Simulation summary

formula  case  functional  remark  vertical ionization energy from occupied level 16 (counted from the HOMO, degenerate levels as one) [eV]  vertical ionization energy from occupied level 17 (counted from the HOMO, degenerate levels as one) [eV]  vertical ionization energy from occupied level 18 (counted from the HOMO, degenerate levels as one) [eV]  vertical ionization energy from occupied level 19 (counted from the HOMO, degenerate levels as one) [eV]  vertical ionization energy from occupied level 20 (counted from the HOMO, degenerate levels as one) [eV]  vertical ionization energy from occupied level 21 (counted from the HOMO, degenerate levels as one) [eV]
gaseous SiMe3(CH2Ph)  name: (benzyl)trimethylsilane  G0W0@ωB97X-D3(BJ)//ωB97X-D3(BJ)  not checked against measurements  21.5  22.0  22.9  23.3  24.0  26.3